Computed values

wurtzite GaN [P63mc], Ca on Ga's site next to Mg on Ga's site, charge -1, spin 1/2, about Cs symmetry, nucleus: N with 2 Ga at 1.93 Å, 1 Mg at 2.09 Å and 1 Ca at 2.23 Å, with the most spin; DFT-HSE06; ¹⁴N isotropic hyperfine coupling constant 25.2 MHz; ¹⁴N dipolar HFCC A$_{dip}$ (A∥ = A$_{iso}$ + 2A_dip) 37.2 MHz; ¹⁴N quadrupole coupling constant e²qQ/h 4.79 MHz; asymmetry parameter of the electric-field-gradient (EFG) tensor 0.49; Voronoi atomic spin population ρ 0.803 electrons; N$_s$↑ − N$_s$↓ in the atom's PAW sphere 0.019 electrons
w-aluminum nitride, Sc–Li complex (Sc$_{\mathrm{Al}}$–Li$_{\mathrm{Al}}$), charge -1, spin 1/2, about Cs symmetry, nucleus: N with 4 Al at 1.89 to 1.91 Å, 2.89 Å from the atom with the most spin, mean of 2 alike; DD-PBE0 on HSE06 geometries; ¹⁴N isotropic hyperfine coupling constant 3.63 MHz; ¹⁴N dipolar HFCC A$_{dip}$ (A∥ = A$_{iso}$ + 2A_dip) 2.35 MHz; ¹⁴N quadrupole coupling constant e²qQ/h -0.14 MHz; Voronoi atomic spin population ρ 0.041 electrons
beta-silicon nitride [P6$_3$/m, #176], Mg–B complex (Mg$_{\mathrm{Si}}$–B$_{\mathrm{Si}}$), charge -2, spin 1/2, about Cs symmetry, nucleus: N with 1 B at 1.56 Å, 1 Si at 1.74 Å and 1 Mg at 2.00 Å, with the most spin; DFT-HSE06; ¹⁴N isotropic hyperfine coupling constant 27.4 MHz; ¹⁴N dipolar HFCC A$_{dip}$ (A∥ = A$_{iso}$ + 2A_dip) 38.1 MHz; ¹⁴N quadrupole coupling constant e²qQ/h 5.07 MHz; asymmetry parameter of the electric-field-gradient (EFG) tensor 0.87; Voronoi atomic spin population ρ 0.791 electrons; N$_s$↑ − N$_s$↓ in the atom's PAW sphere 0.020 electrons
BN [F-43m], vacancy of B next to interstitial H, charge -1, spin 1/2, about Cs symmetry, nucleus: N with 4 B at 1.56 to 1.58 Å, 2.43 Å from the atom with the most spin, mean of 2 alike; r2SCAN on HSE06 geometries (remark: in a test radical the isotropic part was over 25% off the all-electron value); ¹⁴N isotropic hyperfine coupling constant 8.38 MHz; ¹⁴N dipolar HFCC A$_{dip}$ (A∥ = A$_{iso}$ + 2A_dip) 2.85 MHz
alpha-alumina [R-3c, #167], Zn–N complex (Zn$_{\mathrm{Al}}$–N$_{\mathrm{O}}$), charge -1, spin 1/2, about C1 symmetry, nucleus: N with 3 Al at 1.86 to 1.94 Å and 1 Zn at 2.20 Å, part of the defect and with the most spin; DD-PBE0 on HSE06 geometries; ¹⁴N isotropic hyperfine coupling constant 20.6 MHz; ¹⁴N dipolar HFCC A$_{dip}$ (A∥ = A$_{iso}$ + 2A_dip) 37.9 MHz; ¹⁴N quadrupole coupling constant e²qQ/h 6.33 MHz; Voronoi atomic spin population ρ 0.815 electrons
zinc-blende gallium arsenide [F-43m, #216], N–Ga complex (N$_{\mathrm{As}}$–Ga$_{\mathrm{As}}$), charge 0, spin 1, about Cs symmetry, nucleus: N with 4 Ga at 2.04 to 2.06 Å, part of the defect, 3.96 Å from the atom with the most spin; r2SCAN on HSE06 geometries (remark: the ground state is unsure; in a test radical the isotropic part was over 25% off the all-electron value); ¹⁴N isotropic hyperfine coupling constant -0.54 MHz; ¹⁴N dipolar HFCC A$_{dip}$ (A∥ = A$_{iso}$ + 2A_dip) -0.10 MHz
C [Fd-3m], Mg on C's site next to N on C's site, charge +1, spin 1, about C3v symmetry, nucleus: N with 3 C at 1.49 Å and 1 Mg at 1.80 Å, part of the defect, 3.02 Å from the atom with the most spin; DD-PBE0 on HSE06 geometries; ¹⁴N isotropic hyperfine coupling constant -1.55 MHz; ¹⁴N dipolar HFCC A$_{dip}$ (A∥ = A$_{iso}$ + 2A_dip) -0.01 MHz; ¹⁴N quadrupole coupling constant e²qQ/h -6.88 MHz; Voronoi atomic spin population ρ 0.001 electrons
alpha-quartz germanium dioxide, N–Hf complex (N$_{\mathrm{O}}$–Hf$_{\mathrm{Ge}}$), charge +1, spin 1, about C1 symmetry, nucleus: N with 1 Ge at 1.90 Å and 1 Hf at 2.35 Å, part of the defect and with the most spin; r2SCAN on HSE06 geometries (remark: in a test radical the isotropic part was over 25% off the all-electron value); ¹⁴N isotropic hyperfine coupling constant 50.4 MHz; ¹⁴N dipolar HFCC A$_{dip}$ (A∥ = A$_{iso}$ + 2A_dip) -22.0 MHz
zircon-type ZrSiO$_4$, N–F complex (N$_{\mathrm{O}}$–F$_{\mathrm{O}}$), charge +1, spin 1/2, about Cs symmetry, nucleus: N with 1 Si at 1.74 Å and 2 Zr at 2.22 to 2.30 Å, part of the defect and with the most spin; DD-PBE0 on HSE06 geometries; ¹⁴N isotropic hyperfine coupling constant 23.1 MHz; ¹⁴N dipolar HFCC A$_{dip}$ (A∥ = A$_{iso}$ + 2A_dip) 39.0 MHz; ¹⁴N quadrupole coupling constant e²qQ/h 5.69 MHz; Voronoi atomic spin population ρ 0.875 electrons
bixbyite indium oxide [Ia-3, #206], N–Al complex (N$_{\mathrm{O}}$–Al$_{\mathrm{In}}$), charge +2, spin 1/2, on the In site with 6 O at a mean 2.19 Å, about C1 symmetry, nucleus: N with 1 O at 1.37 Å, 1 Al at 1.91 Å and 1 In at 2.53 Å, part of the defect and with the most spin; DFT-HSE06; ¹⁴N isotropic hyperfine coupling constant 29.5 MHz; ¹⁴N dipolar HFCC A$_{dip}$ (A∥ = A$_{iso}$ + 2A_dip) 35.8 MHz; ¹⁴N quadrupole coupling constant e²qQ/h -5.99 MHz; asymmetry parameter of the electric-field-gradient (EFG) tensor 0.57; Voronoi atomic spin population ρ 0.714 electrons; N$_s$↑ − N$_s$↓ in the atom's PAW sphere 0.019 electrons
Si2N2O [Cmc21], P on Si's site next to P on Si's site, charge +1, spin 1/2, about C1 symmetry, nucleus: N with 1 P at 1.66 Å and 2 Si at 1.75 to 1.76 Å, 4.69 Å from the atom with the most spin; DD-PBE0 on HSE06 geometries (remark: this charge is never the stable one); ¹⁴N isotropic hyperfine coupling constant 4.19 MHz; ¹⁴N dipolar HFCC A$_{dip}$ (A∥ = A$_{iso}$ + 2A_dip) 1.24 MHz; ¹⁴N quadrupole coupling constant e²qQ/h -3.13 MHz; Voronoi atomic spin population ρ 0.020 electrons
IGZO [P2/m, #10], vacancy–N complex (V$_{\mathrm{In}}$–N$_{\mathrm{O}}$), Ga and Zn ordered in rows, charge -1, spin 1/2, on the In site with 6 O at a mean 2.19 Å and the O site with 1 Ga and 3 In at a mean 2.15 Å, about C1 symmetry, nucleus: N with 1 O at 1.35 Å, 1 Ga at 2.00 Å and 1 In at 2.23 Å, part of the defect and with the most spin; DFT-HSE06 (remark: this charge is never the stable one); ¹⁴N isotropic hyperfine coupling constant 36.1 MHz; ¹⁴N dipolar HFCC A$_{dip}$ (A∥ = A$_{iso}$ + 2A_dip) 35.9 MHz; Voronoi atomic spin population ρ 0.697 electrons; N$_s$↑ − N$_s$↓ in the atom's PAW sphere 0.021 electrons; p-orbital spin population in the atom's PAW sphere 0.463 electrons